Simulation summary

crystal; space group; functional; result
BeMnSe2; I-42d; RS-DDH; magnetic moment 0.00 μB per atom
Sr2ZrPdO6; #225; r2SCAN; computed E_gap 1.68 eV
ordered RbMg0.5Hg0.5F3; #225; PBEsol; "density ρ 5.379 g/cm3; ⟨d_NN⟩ 2.232 Å; a 8.571 Å; average Hg-site bond length (6 nearest neighbors) 2.291 Å"
Ca2MgO3; #71; BLYP; "G_H 74.57 GPa; E_VRH 182.7 GPa; Poisson's ratio (Hill) 0.225; aggregate compressional wave velocity V_P 8.044 km/s; transverse acoustic velocity v_T in polycrystalline form 4.792 km/s"